a bilayer of α-In2Se3-type In2S3 (fourfold side up) on α-In2Se3-type In2S3 (fourfold side down) sliding from AbBcA BaCcB to AbBcA CbAaC stacking, at +4% biaxial strain, sites lettered from the bottom, anions in capitals | DFT-LDA (remark: not checked against measurements) | lattice constant (fixed at the monolayer value under this strain) 3.977 angstrom | change in electrostatic potential difference across the slab (vacuum above minus vacuum below) 9.3 mV | switchable 2D polarization (half the absolute change in out-of-plane dipole moment per unit area) 0.041 pC/m | max. interlayer shear stress 527 MPa | C11 component of the monolayer's 2D stiffness tensor 64.5 N/m | C12 component of the monolayer's 2D stiffness tensor 23.3 N/m
a parallel bilayer of MoSi2N4 sliding from AbBcBbA BcCaCcB to AbBcBbA CaAbAaC stacking, under a vertical pressure of 1 GPa, sites lettered from the bottom, anions in capitals | r2SCAN+rVV10 (remark: not checked against measurements) | a (fixed at the monolayer value) 2.891 angstrom | change in electrostatic potential difference across the slab (vacuum above minus vacuum below) -318.7 mV | switchable 2D polarization (half the absolute change in out-of-plane dipole moment per unit area) 1.411 pC/m | interlayer slip barrier 16.02 meV per unit cell | area-normalised energy barrier to interlayer sliding 2.214 meV/Å^2 | max. interlayer shear stress 665 MPa
PtSSe over HfS₂ (Se, Pt and S planes from the bottom up) under AbC AbC-to-AbC BcA sliding, stacking notation starts at the bottom, capitals mark anions, common in-plane lattice imposed on the layers | optB86b-vdW (remark: not checked against measurements) | lattice const. 3.619 angstrom | change in electrostatic potential difference across the slab (vacuum above minus vacuum below) 40.1 mV | switchable 2D polarization (half the absolute change in out-of-plane dipole moment per unit area) 0.177 pC/m
bilayer of PtSSe (S-Pt-Se from the bottom) on GaS sliding from AbbA BaC to AbbA CbA stacking, stacking notation starts at the bottom, capitals mark anions, common in-plane lattice imposed on the layers | DFT-LDA (remark: not checked against measurements) | lattice const. 3.562 angstrom | change in electrostatic potential difference across the slab (vacuum above minus vacuum below) -180.0 mV | switchable 2D polarization (half the absolute change in out-of-plane dipole moment per unit area) 0.797 pC/m | sliding energy barrier out of the AbbA CbA stacking 32.15 meV per unit cell | sliding barrier per area (out of AbbA CbA stacking) 2.925 meV/Å² | energy barrier for sliding out of AbbA BaC stacking 12.61 meV per unit cell